DFT results

- tetragonal Ba5Bi3F (I4/mcm): r²SCAN+rVV10 volume 39.2 Å³/atom